Computed values

| Crystal | System | Theory | Remark | log10 of the Ru(0001)/SiOCH uptake rate ratio at 250 °C | log10 of the Ru(0001)/SiOCH uptake rate ratio at 350 °C |
|---|---|---|---|---|---|
| bare Ru(0001) versus methylated amorphous SiO2 (SiOCH model) with 2.8 Si-CH3 per nm² and 1.4 OH per nm² | initial uptake of bis(ethylcyclopentadienyl)ruthenium after the inhibitor hexafluoroacetylacetone (enol) (100 Pa; a full layer wherever it stays), precursor at 10 Pa | transition-state theory on rev-vdW-DF2//r2SCAN+rVV10 (no better than guessing on published processes) | this method missed its lab check on sticking probabilities; first steps on ideal surfaces, not a film's selectivity; one patch of a glass that a learned potential made; the slab may have a lower form; this approach missed its lab check on selectivity; uptake on Ru(0001) is rough; uptake on SiOCH may be too high | 10.3 | 7.9 |